Calculations on RuMnSi2 (P21) with r2SCAN yield a density of states N(E) averaged over approximately EF ± 0.2 eV of 0.571 states/eV per atom, a spin polarization around the Fermi energy of 0.21 % and a highest spin magnetic moment among all atomic sites of 2.529 μ_B. With r2SCAN0, we obtain for corundum-type Mg4Ta2O9 (P-3c1) (+1% biaxial strain in the (11-20) plane) a computed min. direct gap of 7.030 eV. With LDA, we obtain for Co4NbTa (P63mc) (nonmagnetic calculation) (remark: doubtful: it includes the strain energy of another functional's geometry) a ΔE vs. the FM-initialized calculation of -0.17 meV per Co atom. With PBEsol, we obtain for Ga6AsP5 (C222) (-0.8% uniaxial strain parallel to [010]) a strain energy Es of 0.430 meV/atom and an axial stress under uniaxial loading (tensile positive) of -0.757 GPa. With SCAN, we obtain for Mg3TaAu4 (P4/mmm) a formation energy of -0.58 eV atom⁻¹. With AM05, we obtain for A15 PtMo3 (Pm-3n) ((001) in-plane biaxial strain of +2%) a computed electronic band gap of 0.00 eV. As measured, unstrained PtMo3 (A15, Pm-3n) has a band gap of 0 eV (a metal, no gap). Calculations on AuNi2Pd9 (P4/mmm) with AM05+SOC yield a magnetization M of 0.28 μB per atom. Calculations on AuNi3Nb8 (C2/m) with r2SCAN yield a K0 of 190 GPa. Calculations on Co2NbB4 (Immm) with HSE06 yield a density of states N(E) averaged over approximately EF ± 0.2 eV of 0.190 states/eV per atom. With DD-RSH-CAM, we obtain for SrSbAsO6 (P312) (under +3% shear between [1-100] and [0001]) a strong optical absorption onset E_onset at 10 μm⁻¹ of 7.562 eV, a reflectivity at 589 nm of 6.651 %, an index of refraction at 589 nm of 1.695, an extinction coefficient at 589 nm of 0.000, an index of refraction at 193 nm of 1.883 and an extinction coefficient at 193 nm of 0.000. With r2SCAN, we obtain for AlCo7 (Fm-3m) an atomic volume of 11.1 Å3/atom. Calculations on B7NP6 (I-4m2) ((001) in-plane biaxial strain of +1.5%) with r2SCAN yield a harmonic average of the effective mass of holes over crystal directions of 0.313 mₑ, a strain energy Es of 6.108 meV/atom and an average of the two in-plane principal stresses (tension taken as positive) of 6.093 GPa. With PBEsol, we obtain for VSr2GeO6 (Fm-3m) (under +0.75% shear between [001] and [110]) a magnetization M of 0.10 μB per atom. With PET-MAD-S 1.6 (machine-learned potential), we obtain for beta-MoSi2 (P6222) (-1% uniaxial strain along [11-20]) a strain energy Es of 1.320 meV/atom and an axial stress under uniaxial loading (tensile positive) of -3.256 GPa. Calculations on CuPt6Zr (P4/mmm) with r2SCAN+rVV10 yield a density of states N(E) averaged over approximately EF ± 0.2 eV of 0.828 states/eV per atom. With PBEsol, we obtain for Co7Fe2 (P-31m) an atomic volume of 10.6 Å3/atom.